Simulation summary

With rev-vdW-DF2//r2SCAN+rVV10, we obtain for AlMe2Cl/Si(100)-(2×1):Br with one Br on each dimer atom (molecular adsorption, coverage 0.85 nm⁻²) (remark: not checked against measurements; counts from the monomer, though the vapour can be largely dimers; at best metastable, as a reacted form is lower in r2SCAN+rVV10) an adsorption energy (negative if bound) of -0.40 eV.